crystal  symmetry  method  g(EF) [per eV per atom]
V4W2Al3  P-1  r²SCAN  0.54
Hf6OZr3  Cmc21, #36  r²SCAN  0.51
Mg4ZrTa3N8  R-3m  r²SCAN  0.23
Ac3Fe4O12Sr  Amm2, #38  r2SCAN+U  0.10
Ag2RuV  P4/nmm, #129  r²SCAN  0.50
CaIr2O6  Pnma  r²SCAN  0.28
Ag2GdZn3  P6/mmm, #191  r²SCAN  0.44
Li2CrUSe4  P2/m  r²SCAN  0.25